First-principles data

| Crystal | Case | Functional | Minimum N(molecule)–Ru(surface) distance [Å] | Minimum Ta(molecule)–Ru(surface) distance [Å] | Ta height of the precursor above the pristine layer's top heavy atom [Å] | net Bader charge of the adsorbed molecule [e] |
|---|---|---|---|---|---|---|
| pristine Ru(0001) | (tert-butylimido)tris(dimethylamido)tantalum adsorbed on a full inhibitor layer of (dimethylamino)trimethylsilane (bound by SiMe3(NMe2) → SiC5H14N* + ½ H2; 1.9 per nm²), less one molecule per cell,, in-plane cell area 1.57 nm² | r2SCAN+rVV10 | 2.20 | 2.93 | -1.8 | -0.09 |